Simulation summary

Compound & Method & Remark & Work of separation [J/m²] \\
\hline
tetragonal calcium peroxide (001) with a fcc gold(100) overlayer & r2SCAN+rVV10 & this method failed a lab check: work of separation & 0.632 \\